With r²SCAN+U+V (U and V by linear response), we obtain for Cl4 Fe1 Li1 (Fdd2, no. 43) (element: Fe) a maximum local magnetic moment (r2SCAN+U+V) of 4.09 Bohr magnetons.

With r²SCAN+U+V (U and V by linear response), we obtain for α-ferrous sulfate (Cmcm, no. 63) (element: Fe) a maximum local magnetic moment (r2SCAN+U+V) of 3.49 Bohr magnetons.

With r²SCAN+U+V (U and V by linear response), we obtain for cubic perovskite potassium vanadium trifluoride (element: V) a maximum local magnetic moment (r2SCAN+U+V) of 2.29 Bohr magnetons.

Calculations on F5 K1 Mn1 Pd1 (Amm2, no. 38) (element: Pd) with r²SCAN+U+V (U and V by linear response) yield a maximum local magnetic moment (r2SCAN+U+V) of 4.20 Bohr magnetons.